Formula; Symmetry; System; Functional; Remark; Initial-state chemical shift of the Ge 2p binding energy with respect to the defect-free host, averaged over 3 atoms located 2.7 Å from the center of the defect [eV]; Initial-state chemical shift of the Ge 2p binding energy with respect to the defect-free host, averaged over 3 atoms located 3.0 Å from the center of the defect [eV]; Initial-state chemical shift of the Ge 2p binding energy with respect to the defect-free host, averaged over 6 atoms located 4.1 Å from the center of the defect [eV]; Initial-state chemical shift of the Ge 2p binding energy with respect to the defect-free host, averaged over 2 atoms located 4.9 Å from the center of the defect [eV]; Initial-state chemical shift of the Ge 2p binding energy with respect to the defect-free host, averaged over 3 atoms located 5.1 Å from the center of the defect [eV]; Initial-state chemical shift of the Ge 2p binding energy with respect to the defect-free host, averaged over 2 atoms located 5.7 Å from the center of the defect [eV]
diamond-cubic Ge; Fd3̄m, No. 227; complex formed by substitutional boron and substitutional phosphorus, defect charge 0, lattice constants taken from experiment; r2SCAN meta-GGA; "such values missed their lab check; one k-point can split like atoms by about 0.3 eV"; 0.00; 0.44; -0.05; -0.02; 0.12; -0.10